DFT results

We ran TASK on ReCl₂Br₂ [Immm] and found that its largest local magnetic moment (spin contribution) is 1.860 μB.
We ran PBEsol on a neutral missing francium atom (v_Fr) (8-fold site) in LuFr₃F₆ [I4/m] (30-atom host supercell) and found that its total magnetic moment per cell is 1 μB and its largest local magnetic moment (spin contribution) is 0.125 μB.
We ran r2SCAN on TiAlSiN [P6₃mc] and found that its lattice parameter along the a axis is 2.830 Å, its c lattice constant is 13.84 Å, its calculated density is 4.045 g/cm³, its average nearest-neighbour interatomic distance is 2.198 Å and its separation of the closest pair of atoms is 1.899 Å.
We ran MS0 on Pd₆MnMg [I4mm] and found that its DOS within ~0.4 eV of EF is 0.695 states/eV per atom, its spin polarization ratio near the Fermi energy is -12.42 % and its largest local magnetic moment (spin contribution) is 4.177 μB.